With DFT (r2SCAN), we obtain for an O atom (neighbours Ga at 1.82 Å (which has 4 O), Ga at 1.83 Å (4 O), Zn at 2.11 Å (4 O)) in amorphous In-Ga-Zn oxide (In:Ga:Zn = 1:3:2) (defect-free, quenched sample 2) (remark: not checked against measurements; a learned potential made the glass) an initial-state O 1s binding-energy shift (relative to its element's mean in the defect-free film) of -0.15 eV.